At the LDA level, SnReS4 (P2/m, monoclinic) (P = 2 GPa) shows a calculated E_gap of 0.00 eV.
At the LDA level, MnFe4 (R-3m) (remark: doubtful) shows a density of states within about 0.2 eV of the Fermi energy of 1.572 states/eV per atom.
According to HSE06@PBE, TlSbO2 (P4mm, tetragonal) ((001) biaxial strain, ε = -0.75%) has a calculated E_gap of 1.66 eV.
According to r²SCAN+rVV10, ZnSn3O4 (P4mm) (at 4.5 GPa) has a cell volume per atom of 15.2 Å³ per atom.
According to PBE, ordered AlP0.25As0.5Sb0.25 (Cm, monoclinic) has a lowest zone-center optical phonon frequency (negative if imaginary) of 63.62 cm^-1.
At the PBEsol level, Sr2TiTaO6 (P4/mmm, tetragonal) ((001) biaxial strain, ε = +0.75%) shows an ε_zz (z normal to the (001) plane) of -0.385 %.
At the SevenNet-0+D3(BJ) (machine-learned potential) level, HfZr2TiO8 (C222) (C222 order with 50% unlike pairs) shows a ΔE_f of -3.34 eV/atom.
At the PBE level, Ba3HfTi2O9 (P4mm, tetragonal) shows a lattice parameter along the a axis of 4.096 Å, a length of lattice vector c of 12.33 Å, a D_calc of 6.665 g/cm³, an average nearest-neighbor distance ⟨d_NN⟩ of 2.165 Å, a distance from oxygen to the closest atom in its first coordination shell of 1.875 Å and a longest center-to-vertex distance in the O coordination polyhedron of 2.107 Å.
At the PET-OMat-S (machine-learned potential) level, TiTaW2Co12 (Amm2, orthorhombic) ((001) biaxial strain, ε = -0.75%) shows a cell volume per atom of 11.5 Å³ per atom.
At the PBEsol level, Li4Fe3NiO8 (R-3m) (-2.4% biaxial strain in the (0001) plane) (remark: doubtful) shows a total magnetic moment per atom of 0.31 μ_B/atom.
At the PBEsol level, L12 TiAl3 (Pm-3m) shows a D_calc of 3.471 g/cm³, an average nearest-neighbor distance ⟨d_NN⟩ of 2.793 Å, a lattice parameter along the a axis of 3.950 Å and a mean distance between the aluminum site and the 12 closest atoms of 2.793 Å. In the lab, it shows a = 3.972 Å (metastable L1_2, AuCu3 type, made by splat cooling). In the lab, TiAl3 (I4/mmm) shows a density of 3.4 g/cm³.
At the rSCAN level, CuIn2Sn2 (I4/mmm, tetragonal) (remark: doubtful: it includes the strain energy of another functional's geometry) shows a ΔE_f of 0.14 eV/atom.